Calculated properties

Crystal & System & Method & Remark & Oxygen-17 quadrupolar coupling C_Q [MHz] \\
\hline
amorphous InGaZnO4 of low density (5.24 g/cm³) & O atom (bonded to 1 In, 1 Ga and 2 Zn; 2.50 Å from the defect) at an O vacancy (charge +2; the missing O was bonded to 2 Ga and 1 Zn; nearest metals Ga at 1.8 Å, Ga at 2.0 Å, Zn at 2.3 Å, Zn at 3.0 Å and Zn at 3.7 Å) & LAK on r2SCAN geometries & such values missed their lab check; a learned potential made the glass; includes a lasting rearrangement of the glass & 2.53 \\